DFT results

Calculations on Pb2ZrTiO6 [P4mm] with MACE-MPA-0+D3(BJ) (machine-learned potential) yield an energy relative to the Pmm2 phase of -7.87 meV atom⁻¹.

With DFT-PBE, we obtain for Ta2O5 [Pbam] an energy relative to the Pmm2 phase of 18.76 meV atom⁻¹.

With WC, we obtain for TiNbN2 [I41/amd] (remark: doubtful: it includes the strain energy of another functional's geometry) an energy relative to the Pmm2 phase of -117.7 meV atom⁻¹.